When the hexagonal Zr(0001)/orthorhombic Sb2S3(100) interface is calculated with r2SCAN+rVV10 with HSE06 band edges (remark: this method failed a lab check: a barrier's change between two metals on one substrate), the n-SBH is 0.514 eV and the p-SBH is 1.27 eV.
We ran r2SCAN+rVV10 with HSE06 band edges on the hexagonal Hf(10-11)/hexagonal InGaO3(10-10) interface (remark: this method failed a lab check: a barrier's change between two metals on one substrate) and found that its n-SBH is 0.0263 eV and its p-SBH is 3.27 eV.
When Fm-3m Ag(111) on R-3m Sr3V2O8(0001) is calculated with r2SCAN+rVV10 with HSE06 band edges (remark: this method failed a lab check: a barrier's change between two metals on one substrate), the n-SBH is 2.47 eV and the p-SBH is 2.76 eV.
When the C15 ScNi2(111)/trigonal La2O2Se(0001) interface is calculated with r2SCAN+rVV10 with HSE06 band edges (remark: this method failed a lab check: a barrier's change between two metals on one substrate), the n-SBH is 0.771 eV and the p-SBH is 2.49 eV.
We ran r2SCAN with HSE06 band edges on a film of ZrGe2 on CdZnTe2(001) (remark: this method failed a lab check: a barrier's change between two contacts on one III–V crystal; this method failed a lab check: a barrier's change between two nitrides or other such compounds on Si or Ge) and found that its n-SBH is 0.778 eV and its p-SBH is 0.699 eV.
We ran r2SCAN+rVV10 with HSE06 band edges on the hexagonal AuSn(10-11)/cubic SiC2N4(100) interface (remark: this method failed a lab check: a barrier's change between two metals on one substrate) and found that its n-SBH is 3.65 eV and its p-SBH is 1.91 eV.
We ran r2SCAN+rVV10 with HSE06 band edges on the orthorhombic Cu3Sn(021)/hexagonal CdSe(10-10) interface (remark: this method failed a lab check: a barrier's change between two metals on one substrate) and found that its n-SBH is 0.119 eV and its p-SBH is 1.34 eV.
We ran r2SCAN+rVV10 with HSE06 band edges on the fcc Rh(100)/tetragonal Ba2SnO4(001) interface, lattice match 2 (remark: this method failed a lab check: a barrier's change between two metals on one substrate) and found that its n-SBH is 1.48 eV and its p-SBH is 2.94 eV.